First-principles data

We ran r2SCAN on Ti4Ta2Ge3C3 in C2/c and found that its Ti 3d orbital occupancy per atom is 2.9, its DOS-weighted average of E − EF over occupied Ti 3d states is -2.83 eV, its Ta 5d orbital occupancy per atom is 3.9, its Ge 4s orbital occupancy per atom is 1.4, its DOS-weighted average of E − EF over occupied Ge 4s states is -9.05 eV and its Ge 4p orbital occupancy per atom is 2.9.
We ran r2SCAN on tetragonal AlRu₂Sc₃ in P4/mmm, No. 123 and found that its cell volume per atom is 17.4 Å3/atom.
When orthorhombic AuHfZnZr in Amm2, No. 38 is calculated with r2SCAN, the bare Drude plasma energy is 3.83 eV, the smallest eigenvalue of the unscreened plasma frequency tensor is 2.56 eV, the energy of the lowest plasmon mode is 14.55 eV, the localised surface plasmon Q factor (−ε1/ε2) for 633 nm light is 0.20, the opaque-surface solar absorptance α_sol is 44 % and the luminous transmittance of a 10 nm thick film is 34 %.
When Ti2AlO in P63/mmc is calculated with r2SCAN, the L* is 78, the CIE 1976 a* coordinate is 1, the b* coordinate in CIELAB colour space is 0.00 and the chroma C* is 1.
When tetragonal Br₁₀O₄Pb₉ in P4/n, No. 85 is calculated with r2SCAN+rVV10, the main component Vzz of the EFG tensor at O is 1.30 ×10²¹ V/m², the O quadrupolar asymmetry parameter ηQ is 0.38, the absolute value of the nuclear quadrupole coupling constant of oxygen is 0.804 MHz and the position of the highest-frequency peak in the oxygen NQR spectrum is 0.235 MHz.
We ran r2SCAN on monoclinic FSY in C2/m, No. 12 and found that its dNN(Y–F) is 2.31 Å and its dNN(Y–S) is 2.73 Å.
We ran r2SCAN on Pd2RhO6 in P42/mnm and found that its net magnetic moment μ is 0.18 μB per atom.
We ran r2SCAN on monoclinic AgFMoO₃ in P2₁/m, No. 11 and found that its bulk modulus is 72 GPa.
When triclinic Cl₈KLiSb₂ in P-1, No. 2 is calculated with r2SCAN+rVV10, the K 3p orbital occupancy per atom is 6.0, the DOS-weighted average of E − E_VBM over occupied K 3p states is -11.73 eV, the Sb 5s orbital occupancy per atom is 1.9, the DOS-weighted average of E − E_VBM over occupied Sb 5s states is -7.11 eV, the Sb 5p orbital occupancy per atom is 2.0 and the Cl 3p orbital occupancy per atom is 5.5.
When rhombohedral AuS₂Sn in R-3m, No. 166 is calculated with r2SCAN+rVV10, the imaginary part of the interband dielectric function at 3 eV is 4.2 and the imaginary part of the interband dielectric function at 5 eV is 12.
We ran r2SCAN on tetragonal LaNbRu in P4/nmm, No. 129 and found that its average Bader charge of La is 1.12 e, its average Bader charge of Nb is 0.79 e and its average Bader charge of Ru is -1.91 e.
When monoclinic AmCe₅P₆ in C2/m, No. 12 is calculated with r2SCAN+rVV10, the calculated band gap is 0.00 eV.
We ran r2SCAN shifted to the HSE06 gap+SOC on monoclinic AgBiF₅Rb in C2/c, No. 15 and found that its RI (long-wavelength limit) is 1.62, its optical permittivity ε_opt is 2.62, its optical constant n at 589 nm is 1.65, its zero-frequency electronic birefringence Δn(0) is 0.038, its double refraction for 589 nm light is 0.042 and its Abbe number Vd is 29.
We ran r2SCAN on rhombohedral Ag₁₂Al₅Ca₂ in R-3m, No. 166 and found that its Bader volume averaged over Ca sites is 15.1 Å^3, its Bader volume averaged over Ag sites is 21.7 Å^3 and its Bader volume averaged over Al sites is 13.0 Å^3.
We ran r2SCAN on SrZnOSe in P63mc and found that its main component Vzz of the EFG tensor at Se is -9.12 ×10²¹ V/m² and its Se quadrupolar asymmetry parameter ηQ is 0.00.
We ran r2SCAN+rVV10 on orthorhombic Ge₄Te₉ in Pca2₁, No. 29 and found that its bulk modulus is 14 GPa.
When half-Heusler DyNiSb is calculated with r2SCAN, the shear modulus μ is 63.3 GPa, the Young's modulus E is 157 GPa, the Poisson's ratio is 0.24, the calculated density is 9.07 g/cm³, the incompressibility K is 101 GPa and the universal elastic anisotropy index is 0.24.
We ran r2SCAN shifted to the HSE06 gap+SOC on LiBiMgF6 in P-31c and found that its refractive index at 589 nm (E ⊥ c) is 1.63 and its refractive index for 589 nm light polarised parallel to the c-axis is 1.64.
We ran r2SCAN on tetragonal HfPt₂ScSr in I-4m2, No. 119 and found that its imaginary part of the interband dielectric function at 3 eV is 6.9 and its imaginary part of the interband dielectric function at 5 eV is 7.4.
When monoclinic C₁₆H₁₉NO₃S in P2₁, No. 4 is calculated with r2SCAN+rVV10, the C 2p orbital occupancy per atom is 2.9, the DOS-weighted average of E − E_VBM over occupied C 2p states is -4.84 eV, the H 1s orbital occupancy per atom is 0.7, the DOS-weighted average of E − E_VBM over occupied H 1s states is -5.27 eV, the O 2p orbital occupancy per atom is 4.7 and the DOS-weighted average of E − E_VBM over occupied O 2p states is -3.49 eV.
When orthorhombic C₁₃H₁₁ClCuN₃ in Cmc2₁, No. 36 is calculated with r2SCAN+rVV10 shifted to the HSE06 gap, the RI (long-wavelength limit) is 2.05, the optical permittivity ε_opt is 4.19, the optical constant n at 589 nm is 2.23, the zero-frequency electronic birefringence Δn(0) is 0.818, the double refraction for 589 nm light is 1.103 and the threshold energy for direct absorption of 1 per micrometer is 2.77 eV.
We ran r2SCAN on orthorhombic Al₃Sc₄Sn in Pmm2, No. 25 and found that its dNN(Al–Al) is 2.60 Å, its dNN(Al–Sn) is 2.71 Å, its dNN(Sc–Al) is 2.90 Å and its dNN(Sc–Sn) is 2.94 Å.
We ran r2SCAN+U on BaNi3(P2O7)2 in P21/c and found that its cell volume per atom is 11.8 Å3/atom.
We ran r2SCAN on tetragonal Rh₄Ti₅Zn in P4/mmm, No. 123 and found that its imaginary part of the interband dielectric function at 0.5 eV is 77, its imaginary part of the interband dielectric function at 0.75 eV is 40, its imaginary part of the interband dielectric function at 1 eV is 25, its imaginary part of the interband dielectric function at 1.25 eV is 23, its imaginary part of the interband dielectric function at 1.5 eV is 21 and its imaginary part of the interband dielectric function at 2 eV is 14.
When trigonal Pd₃Rh₂Sc₄ in P-3m1, No. 164 is calculated with r2SCAN, the imaginary part of the interband dielectric function at 3 eV is 10 and the imaginary part of the interband dielectric function at 5 eV is 12.
We ran r2SCAN+U on CrVO4-type O₄PTi and found that its Bader volume averaged over Ti sites is 8.4 Å^3, its Bader volume averaged over P sites is 2.8 Å^3 and its Bader volume averaged over O sites is 14.1 Å^3.
When Ag6CuF12 in R-3 is calculated with r2SCAN, the elastic constant C11 is 80.5 GPa, the elastic constant C12 is 52.8 GPa, the elastic constant C13 is 66.3 GPa, the elastic constant C33 is 128 GPa, the elastic constant C44 is 14.4 GPa and the elastic constant C14 is -0.3 GPa.
We ran r2SCAN on V2RhPt in P4/mmm and found that its imaginary part of the interband dielectric function at 3 eV is 22 and its imaginary part of the interband dielectric function at 5 eV is 9.0.
When rhombohedral Br₆GeRb₄ in R-3c, No. 167 is calculated with r2SCAN+rVV10, the hole eff. mass (ab plane) is 4.8 m_e and the hole eff. mass (c direction) is 4.5 m_e.
We ran r2SCAN on monoclinic F₆ReTl in C2/m, No. 12 and found that its magnetic moment at the Re site is 0.91 Bohr magnetons.
When monoclinic C₈H₅BrCl₃N₃ in P2₁/m, No. 11 is calculated with r2SCAN+rVV10, the Br 4p orbital occupancy per atom is 5.0, the DOS-weighted average of E − E_VBM over occupied Br 4p states is -2.74 eV, the Cl 3p orbital occupancy per atom is 5.0 and the DOS-weighted average of E − E_VBM over occupied Cl 3p states is -3.70 eV.
When rhombohedral Fe₈InZr₃ in R3m, No. 160 is calculated with r2SCAN, the saturation magnetic polarisation Js is 1.02 T and the spin polarisation P(EF) is -12 %.